Relaxed structures from a DFT study of interstitial Cu at the Ga core of the Lomer edge dislocation in GaP (F-43m)

They can include metastable forms and reference structures, such as a clean host or a free molecule. Learned potentials proposed many of the starting structures, and made any amorphous part.

The defect in the dipole's cell (CuGa280P280, charge +1), relaxed in r2SCAN:
561
Lattice="19.1433 -19.3605 -1.9294 19.1434 19.3605 1.9258 0 0 15.4207" pbc="T T T"
Ga 8.95 -1.134 -0.068
Ga 19.154 -17.297 0
P 17.355 -15.859 0
P 21.166 -15.91 0.001
Ga 19.648 -11.76 0.002
Ga 23.48 -11.791 0.005
Ga 15.905 -11.66 0.001
Ga 12.146 -11.497 0.001
P 25.484 -10.453 0.001
P 21.584 -10.377 0.002
P 17.815 -10.323 0.002
P 10.208 -10.242 0.002
P 14.075 -10.249 0.001
Ga 8.292 -6.41 -0.001
Ga 12.131 -6.412 0.002
Ga 15.889 -6.305 0.005
Ga 19.605 -6.216 0
Ga 23.459 -6.207 -0.001
Ga 27.384 -6.132 -0.002
Ga 31.322 -6.136 -0.003
P 10.212 -5.162 0.003
P 6.469 -5.001 0.002
P 13.967 -5.02 0.007
P 17.671 -4.834 0.001
P 21.481 -4.825 0
P 25.364 -4.772 -0.001
P 33.343 -4.776 -0.002
P 29.354 -4.662 -0.002
Ga 11.56 -1.221 -0.002
Ga 5.276 -0.784 0.01
Ga 15.156 -0.787 0.017
Ga 1.44 -0.713 0.004
Ga 18.98 -0.712 0.002
Ga 22.852 -0.668 0
Ga 35.854 -0.67 -0.001
Ga 26.793 -0.575 -0.001
Ga 31.914 -0.575 -0.001
P 18.775 -18.642 1.928
Ga 17.577 -14.499 1.928
Ga 21.386 -14.543 1.928
P 23.397 -13.195 1.927
P 19.534 -13.128 1.928
P 15.832 -12.984 1.929
Ga 10.208 -8.953 1.929
Ga 14.071 -8.958 1.929
Ga 17.826 -8.987 1.93
Ga 21.599 -8.99 1.929
Ga 25.485 -9.023 1.928
P 8.273 -7.692 1.929
P 12.143 -7.693 1.931
P 15.949 -7.615 1.932
P 19.692 -7.582 1.929
P 23.533 -7.61 1.928
P 27.422 -7.571 1.926
Ga 10.193 -3.892 1.93
Ga 6.591 -3.663 1.907
Ga 13.852 -3.693 1.917
Ga 17.488 -3.483 1.932
Ga 21.302 -3.451 1.928
Ga 25.235 -3.374 1.927
Ga 33.472 -3.378 1.926
Ga 29.353 -3.229 1.927
P 8.495 -2.369 1.906
P 4.903 -2.115 1.934
P 15.522 -2.125 1.939
P 19.304 -2.063 1.929
P 23.16 -2.031 1.928
P 35.548 -2.033 1.926
P 27.161 -1.928 1.927
P 31.547 -1.929 1.926
Ga 7.836 1.849 1.937
Ga 12.588 1.838 1.946
Ga 3.861 2.021 1.932
Ga 16.558 2.013 1.927
Ga 20.406 2.064 1.927
Ga 24.185 2.124 1.927
Ga 34.52 2.123 1.926
Ga 27.704 2.58 1.926
Ga 31.001 2.58 1.927
P 10.196 2.965 1.941
P 5.967 3.338 1.929
P 14.45 3.328 1.931
P 18.394 3.448 1.927
P 22.206 3.5 1.928
P 25.763 3.78 1.927
P 32.941 3.78 1.927
P 29.353 4.128 1.927
Ga 8.257 7.421 1.932
Ga 12.143 7.383 1.911
Ga 16.073 7.552 1.923
Ga 19.912 7.6 1.928
Ga 23.653 7.7 1.927
Ga 27.414 7.863 1.927
P 10.209 8.866 1.923
P 14.061 8.884 1.922
P 17.97 8.975 1.928
P 21.746 9.04 1.928
P 25.484 9.111 1.928
Ga 16.102 13.144 1.927
Ga 19.96 13.142 1.927
Ga 23.687 13.068 1.928
P 18.082 14.532 1.927
P 21.896 14.528 1.928
P 11.935 -2.435 1.956
P 6.476 -4.982 3.841
P 13.951 -5.001 3.85
Ga 19.159 -17.296 3.855
P 17.358 -15.86 3.855
P 21.173 -15.911 3.854
Ga 19.651 -11.762 3.856
Ga 23.488 -11.799 3.854
Ga 15.906 -11.66 3.856
Ga 12.145 -11.496 3.856
P 25.49 -10.457 3.854
P 21.59 -10.382 3.854
P 17.816 -10.325 3.857
P 10.207 -10.24 3.857
P 14.075 -10.249 3.857
Ga 8.287 -6.404 3.857
Ga 12.121 -6.397 3.853
Ga 15.872 -6.293 3.852
Ga 19.601 -6.216 3.856
Ga 23.457 -6.206 3.854
Ga 27.385 -6.133 3.854
Ga 31.322 -6.137 3.854
P 10.199 -5.151 3.862
P 17.666 -4.836 3.858
P 21.478 -4.824 3.855
P 25.364 -4.773 3.854
P 33.342 -4.777 3.854
P 29.354 -4.662 3.854
Ga 11.422 -1.152 3.876
Ga 9.004 -1.143 3.866
Ga 5.307 -0.775 3.861
Ga 15.115 -0.781 3.861
Ga 1.453 -0.711 3.857
Ga 18.966 -0.711 3.856
Ga 22.844 -0.667 3.855
Ga 35.86 -0.669 3.853
Ga 26.79 -0.574 3.854
Ga 31.915 -0.575 3.854
P 7.409 0.53 3.86
P 13.011 0.522 3.867
P 3.502 0.675 3.858
P 16.917 0.672 3.857
P 20.786 0.718 3.855
P 24.667 0.79 3.855
P 34.039 0.79 3.853
P 28.233 1.3 3.854
P 30.472 1.299 3.854
Ga 10.204 4.454 3.86
Ga 6.141 4.725 3.857
Ga 14.276 4.715 3.853
Ga 18.175 4.815 3.855
Ga 21.983 4.86 3.855
Ga 25.663 5.101 3.855
Ga 33.04 5.101 3.854
Ga 29.352 5.374 3.854
P 8.242 5.969 3.855
P 12.17 5.957 3.854
P 16.161 6.161 3.854
P 20.026 6.232 3.856
P 23.727 6.376 3.855
P 27.421 6.583 3.855
P 31.283 6.583 3.854
Ga 10.21 10.315 3.853
Ga 14.07 10.321 3.851
Ga 17.961 10.363 3.855
Ga 21.74 10.379 3.855
Ga 25.49 10.403 3.854
P 16.023 11.74 3.854
P 12.141 11.787 3.854
P 19.868 11.776 3.856
P 23.618 11.755 3.855
Ga 18.26 15.906 3.856
Ga 22.08 15.881 3.858
P 20.261 17.298 3.857
P 18.775 -18.642 5.782
Ga 17.577 -14.5 5.782
Ga 21.386 -14.543 5.781
P 23.397 -13.195 5.781
P 19.535 -13.13 5.782
P 15.832 -12.985 5.782
Ga 14.066 -8.953 5.782
Ga 17.819 -8.981 5.782
Ga 21.597 -8.991 5.779
Ga 25.484 -9.023 5.78
Ga 10.207 -8.947 5.783
P 8.268 -7.691 5.783
P 12.139 -7.684 5.783
P 15.94 -7.605 5.782
P 19.691 -7.584 5.781
P 23.532 -7.611 5.781
P 27.422 -7.571 5.782
Ga 10.203 -3.863 5.784
Ga 6.577 -3.691 5.784
Ga 13.847 -3.7 5.783
Ga 17.481 -3.477 5.783
Ga 21.299 -3.45 5.782
Ga 25.233 -3.373 5.781
Ga 33.472 -3.377 5.781
Ga 29.353 -3.229 5.782
P 8.453 -2.404 5.783
P 11.965 -2.421 5.784
P 4.908 -2.117 5.784
P 15.511 -2.123 5.783
P 19.299 -2.061 5.782
P 23.156 -2.03 5.782
P 35.549 -2.032 5.781
P 27.159 -1.927 5.782
P 31.547 -1.928 5.781
Ga 12.57 1.845 5.783
Ga 7.853 1.854 5.784
Ga 3.872 2.024 5.784
Ga 16.547 2.02 5.782
Ga 20.401 2.064 5.782
Ga 24.182 2.124 5.782
Ga 34.522 2.124 5.781
Ga 27.703 2.58 5.781
Ga 31.001 2.58 5.781
P 10.205 2.984 5.783
P 5.978 3.34 5.783
P 14.439 3.335 5.783
P 18.388 3.449 5.783
P 22.202 3.5 5.783
P 25.762 3.78 5.782
P 32.942 3.779 5.781
P 29.352 4.128 5.781
Ga 8.266 7.416 5.783
Ga 12.148 7.407 5.783
Ga 16.072 7.554 5.783
Ga 19.912 7.6 5.784
Ga 23.653 7.7 5.782
Ga 27.414 7.864 5.782
P 10.209 8.873 5.783
P 14.067 8.894 5.783
P 17.97 8.975 5.783
P 21.747 9.042 5.784
P 25.483 9.112 5.782
Ga 16.101 13.143 5.783
Ga 19.962 13.143 5.783
Ga 23.698 13.081 5.774
P 18.082 14.531 5.783
P 21.897 14.529 5.784
Ga 19.154 -17.297 7.709
P 17.355 -15.86 7.709
P 21.166 -15.911 7.708
Ga 19.647 -11.76 7.706
Ga 23.48 -11.791 7.703
Ga 15.904 -11.659 7.708
Ga 12.144 -11.496 7.709
P 25.484 -10.453 7.707
P 21.584 -10.377 7.706
P 17.813 -10.323 7.707
P 10.207 -10.239 7.709
P 14.074 -10.248 7.708
Ga 8.287 -6.405 7.71
Ga 12.121 -6.398 7.712
Ga 15.872 -6.294 7.713
Ga 19.601 -6.218 7.708
Ga 23.457 -6.208 7.708
Ga 27.383 -6.132 7.709
Ga 31.321 -6.136 7.71
P 10.199 -5.151 7.705
P 6.476 -4.982 7.726
P 13.951 -5.002 7.716
P 17.667 -4.837 7.707
P 21.478 -4.825 7.709
P 25.363 -4.773 7.709
P 33.343 -4.776 7.709
P 29.353 -4.662 7.709
Ga 11.421 -1.152 7.691
Ga 9.004 -1.143 7.7
Ga 5.307 -0.775 7.706
Ga 15.115 -0.78 7.705
Ga 1.453 -0.71 7.711
Ga 18.966 -0.712 7.709
Ga 22.844 -0.667 7.709
Ga 35.86 -0.669 7.708
Ga 26.79 -0.574 7.709
Ga 31.915 -0.575 7.709
P 7.409 0.53 7.707
P 13.011 0.522 7.7
P 3.502 0.675 7.71
P 16.917 0.672 7.708
P 20.786 0.718 7.71
P 24.667 0.79 7.709
P 34.039 0.79 7.708
P 28.233 1.3 7.709
P 30.472 1.299 7.709
Ga 10.204 4.454 7.706
Ga 6.141 4.725 7.709
Ga 14.276 4.715 7.713
Ga 18.174 4.815 7.711
Ga 21.983 4.86 7.71
Ga 25.663 5.101 7.709
Ga 33.04 5.101 7.708
Ga 29.351 5.374 7.709
P 8.242 5.969 7.711
P 12.17 5.957 7.713
P 16.161 6.161 7.712
P 20.026 6.232 7.71
P 23.727 6.377 7.709
P 27.421 6.582 7.709
P 31.282 6.582 7.709
Ga 10.21 10.315 7.714
Ga 14.07 10.32 7.715
Ga 17.962 10.363 7.711
Ga 21.747 10.388 7.709
Ga 25.488 10.403 7.709
P 16.024 11.739 7.712
P 12.141 11.786 7.712
P 19.869 11.777 7.71
P 23.627 11.77 7.709
Ga 18.261 15.906 7.71
Ga 22.082 15.886 7.71
P 20.262 17.299 7.71
P 18.765 -18.644 9.636
Ga 17.569 -14.499 9.636
Ga 21.37 -14.542 9.634
P 23.375 -13.182 9.63
P 19.524 -13.125 9.635
P 15.828 -12.982 9.636
Ga 10.208 -8.954 9.638
Ga 14.07 -8.959 9.636
Ga 17.826 -8.988 9.636
Ga 21.598 -8.991 9.636
Ga 25.484 -9.024 9.636
P 8.273 -7.692 9.638
P 12.143 -7.693 9.635
P 15.948 -7.616 9.634
P 19.692 -7.583 9.637
P 23.533 -7.611 9.636
P 27.42 -7.57 9.637
Ga 10.193 -3.893 9.637
Ga 13.852 -3.693 9.648
Ga 17.488 -3.484 9.633
Ga 21.301 -3.451 9.636
Ga 25.234 -3.374 9.636
Ga 33.472 -3.377 9.636
Ga 29.353 -3.228 9.636
P 11.935 -2.436 9.61
P 4.903 -2.115 9.633
P 15.522 -2.125 9.627
P 19.304 -2.063 9.636
P 23.159 -2.032 9.636
P 35.548 -2.033 9.635
P 27.161 -1.927 9.636
P 31.546 -1.928 9.636
Ga 7.836 1.849 9.63
Ga 12.587 1.838 9.62
Ga 3.861 2.021 9.636
Ga 16.557 2.013 9.638
Ga 20.406 2.064 9.638
Ga 24.185 2.123 9.637
Ga 34.519 2.123 9.635
Ga 27.704 2.58 9.637
Ga 31.001 2.58 9.636
P 10.195 2.966 9.625
P 5.967 3.338 9.637
P 14.45 3.327 9.636
P 18.393 3.448 9.638
P 22.206 3.5 9.637
P 25.763 3.78 9.637
P 32.941 3.78 9.636
P 29.352 4.128 9.636
Ga 8.257 7.421 9.634
Ga 16.073 7.553 9.643
Ga 19.913 7.602 9.636
Ga 23.654 7.701 9.637
Ga 27.414 7.865 9.636
P 10.209 8.866 9.643
P 14.062 8.884 9.644
P 17.97 8.975 9.637
P 21.748 9.043 9.634
P 25.484 9.112 9.636
Ga 16.102 13.144 9.639
Ga 19.961 13.142 9.637
Ga 23.698 13.08 9.645
P 18.082 14.532 9.638
P 21.896 14.528 9.636
Ga 6.591 -3.664 9.66
P 8.495 -2.369 9.66
Ga 12.143 7.383 9.655
Ga 15.156 -0.788 11.549
P 13.067 0.527 11.525
Ga 10.15 4.438 11.526
Ga 19.128 -17.297 11.565
P 17.338 -15.857 11.565
P 21.119 -15.902 11.565
Ga 19.648 -11.761 11.565
Ga 23.48 -11.795 11.564
Ga 15.905 -11.66 11.565
Ga 12.145 -11.497 11.565
P 25.485 -10.457 11.564
P 21.585 -10.379 11.564
P 17.815 -10.324 11.565
P 10.208 -10.242 11.565
P 14.075 -10.249 11.565
Ga 8.292 -6.411 11.568
Ga 12.131 -6.412 11.564
Ga 15.889 -6.305 11.561
Ga 19.604 -6.217 11.565
Ga 23.458 -6.207 11.564
Ga 27.384 -6.132 11.564
Ga 31.321 -6.136 11.564
P 10.212 -5.162 11.563
P 6.469 -5.001 11.565
P 13.967 -5.02 11.559
P 17.671 -4.834 11.564
P 21.48 -4.825 11.564
P 25.364 -4.772 11.564
P 33.342 -4.776 11.564
P 29.353 -4.662 11.564
Ga 11.559 -1.221 11.569
Ga 8.951 -1.134 11.635
Ga 5.276 -0.784 11.557
Ga 1.44 -0.713 11.564
Ga 18.98 -0.712 11.563
Ga 22.852 -0.669 11.564
Ga 35.855 -0.67 11.563
Ga 26.793 -0.575 11.564
Ga 31.914 -0.575 11.563
P 7.357 0.54 11.569
P 3.48 0.674 11.564
P 16.949 0.673 11.567
P 20.801 0.716 11.563
P 24.674 0.789 11.564
P 34.034 0.789 11.563
P 28.234 1.3 11.564
P 30.473 1.3 11.564
Ga 6.106 4.735 11.554
Ga 14.3 4.667 11.592
Ga 18.182 4.816 11.567
Ga 21.988 4.86 11.565
Ga 25.665 5.102 11.564
Ga 33.037 5.102 11.563
Ga 29.351 5.375 11.563
P 12.162 5.911 11.582
P 8.215 5.972 11.562
P 16.162 6.156 11.564
P 20.031 6.235 11.562
P 23.73 6.378 11.564
P 27.421 6.584 11.563
P 31.281 6.584 11.563
Ga 10.207 10.315 11.567
Ga 14.07 10.319 11.569
Ga 17.961 10.362 11.566
Ga 21.739 10.378 11.565
Ga 25.49 10.402 11.565
P 16.023 11.739 11.567
P 12.14 11.786 11.567
P 19.868 11.775 11.565
P 23.618 11.754 11.565
Ga 18.261 15.906 11.565
Ga 22.08 15.881 11.562
P 20.261 17.298 11.563
P 18.765 -18.643 13.494
Ga 17.57 -14.499 13.493
Ga 21.37 -14.542 13.495
P 23.375 -13.182 13.499
P 19.525 -13.125 13.495
P 15.828 -12.982 13.494
Ga 10.209 -8.956 13.494
Ga 14.073 -8.959 13.493
Ga 17.825 -8.987 13.493
Ga 21.599 -8.991 13.493
Ga 25.484 -9.024 13.492
P 8.273 -7.697 13.494
P 12.144 -7.695 13.493
P 15.948 -7.613 13.493
P 19.692 -7.583 13.493
P 23.533 -7.611 13.492
P 27.421 -7.57 13.491
Ga 10.225 -3.902 13.494
Ga 6.553 -3.704 13.494
Ga 13.906 -3.734 13.493
Ga 17.494 -3.478 13.493
Ga 21.305 -3.451 13.492
Ga 25.236 -3.374 13.492
Ga 33.472 -3.377 13.491
Ga 29.353 -3.228 13.492
P 12.004 -2.47 13.493
P 8.474 -2.438 13.493
P 4.904 -2.115 13.494
P 15.529 -2.117 13.494
P 19.31 -2.061 13.493
P 23.162 -2.031 13.492
P 35.547 -2.033 13.491
P 27.162 -1.927 13.492
P 31.546 -1.928 13.491
Ga 10.887 0.744 13.491
Cu 13.162 1.565 13.494
Ga 7.625 1.904 13.494
Ga 3.792 2.024 13.494
Ga 16.626 2.04 13.492
Ga 20.44 2.063 13.493
Ga 24.199 2.123 13.492
Ga 34.51 2.123 13.491
Ga 27.708 2.58 13.492
Ga 31 2.58 13.492
P 9.829 2.996 13.493
P 14.567 3.293 13.493
P 5.828 3.383 13.493
P 18.458 3.455 13.493
P 22.229 3.502 13.493
P 25.772 3.782 13.492
P 32.937 3.782 13.491
P 29.354 4.13 13.491
Ga 8.259 7.417 13.494
Ga 12.138 7.382 13.493
Ga 16.071 7.547 13.493
Ga 19.91 7.597 13.493
Ga 23.653 7.699 13.492
Ga 27.414 7.863 13.492
P 10.207 8.865 13.493
P 14.06 8.881 13.493
P 17.968 8.972 13.493
P 21.745 9.038 13.492
P 25.483 9.111 13.492
Ga 16.102 13.145 13.493
Ga 19.96 13.142 13.493
Ga 23.687 13.068 13.491
P 18.082 14.532 13.493
P 21.896 14.528 13.492
P 7.357 0.541 15.419
P 3.48 0.675 15.425
P 16.95 0.674 15.418
P 20.801 0.716 15.422
P 24.674 0.789 15.421
P 34.034 0.79 15.419
P 28.234 1.3 15.42
P 30.473 1.3 15.42
Ga 6.107 4.735 15.434
Ga 14.3 4.667 15.394
Ga 18.182 4.815 15.418
Ga 21.988 4.86 15.42
Ga 25.665 5.101 15.42
Ga 33.038 5.101 15.419
Ga 29.352 5.374 15.42
P 12.162 5.911 15.405
P 8.215 5.972 15.425
P 16.161 6.156 15.422
P 20.031 6.233 15.423
P 23.73 6.377 15.421
P 27.422 6.583 15.42
P 31.282 6.583 15.42
Ga 10.207 10.315 15.42
Ga 14.07 10.319 15.418
Ga 17.96 10.361 15.42
Ga 21.739 10.377 15.42
Ga 25.488 10.4 15.42
P 16.023 11.739 15.42
P 12.14 11.786 15.42
P 19.867 11.775 15.42
P 23.618 11.755 15.42
Ga 18.26 15.906 15.42
Ga 22.078 15.88 15.42
P 20.26 17.298 15.42
P 13.067 0.527 15.461
Ga 10.15 4.437 15.461
